First-principles data

Task: estimate the r²SCAN+rVV10 with HSE06 band edges result for a film of AlGaAs2(100) [zincblende (110)] on MgO(100).
Answer: barrier height for holes going from AlGaAs2 to MgO 3.20 eV and barrier height for electrons going from MgO to AlGaAs2 -1.74 eV

Task: estimate the r²SCAN+rVV10 with HSE06 band edges result for a film of KHoS2(10-14) on polar orthorhombic ZrO2(110) (remark: 4f levels left out).
Answer: barrier height for holes going from KHoS2 to ZrO2 1.60 eV and barrier height for electrons going from ZrO2 to KHoS2 -0.72 eV

Q: What does r²SCAN+rVV10 with HSE06 band edges give for a film of ZnTe(110) on cubic ZnS(110)?
A: The barrier height for holes going from ZnTe to ZnS is 1.36 eV and the barrier height for electrons going from ZnS to ZnTe is -0.01 eV.

Q: What does r²SCAN+rVV10 with HSE06 band edges give for a film of ZnTiO3(10-14) on MgTi2O5(001)?
A: The barrier height for holes going from ZnTiO3 to MgTi2O5 is 0.21 eV and the barrier height for electrons going from MgTi2O5 to ZnTiO3 is 0.52 eV.

Task: estimate the r²SCAN+rVV10 with dielectric-dependent hybrid r²SCAN band edges result for a film of AlInP2(112) [zincblende (110)] on CuAlSe2(110), fit 2 (remark: not checked against measurements).
Answer: barrier height for holes going from AlInP2 to CuAlSe2 0.02 eV and barrier height for electrons going from CuAlSe2 to AlInP2 -0.17 eV

Q: What does r²SCAN+rVV10 give for Pnma LaScO3(001) on Pm-3m BaSnO3(110) (remark: this method missed its lab check)?
A: The barrier height for holes going from LaScO3 to BaSnO3 is 0.33 eV.

Q: What does r²SCAN+rVV10 with HSE06 band edges give for a film of Ag3AsS3(11-20) on SrCN2(01-12)?
A: The barrier height for holes going from Ag3AsS3 to SrCN2 is 1.06 eV and the barrier height for electrons going from SrCN2 to Ag3AsS3 is -1.58 eV.

Task: estimate the r²SCAN+rVV10 result for a film of CdSiAs2(110) on AlAs(110) (remark: not checked against measurements).
Answer: barrier height for holes going from CdSiAs2 to AlAs 0.33 eV and barrier height for electrons going from AlAs to CdSiAs2 -0.23 eV

Q: What does r²SCAN+rVV10 with HSE06 band edges give for a film of ZrSe3(001) on AlSb(110)?
A: The barrier height for holes going from ZrSe3 to AlSb is -0.35 eV and the barrier height for electrons going from AlSb to ZrSe3 is -0.95 eV.

Q: What does r²SCAN+rVV10 with HSE06 band edges give for P2/c GdTaO4(001) on P3121 AlPO4(10-10) (remark: 4f levels left out)?
A: The barrier height for holes going from GdTaO4 to AlPO4 is 4.12 eV and the barrier height for electrons going from AlPO4 to GdTaO4 is 1.88 eV.

Task: estimate the r²SCAN+rVV10 with HSE06 band edges result for a film of CrN(100) on monoclinic Ga2O3(100).
Answer: barrier height for holes going from CrN to Ga2O3 3.14 eV and barrier height for electrons going from Ga2O3 to CrN 0.59 eV

Q: What does r²SCAN+rVV10 with HSE06 band edges give for a film of LuNbO4(110) on LaOS(110)?
A: The barrier height for holes going from LuNbO4 to LaOS is -2.44 eV and the barrier height for electrons going from LaOS to LuNbO4 is 0.25 eV.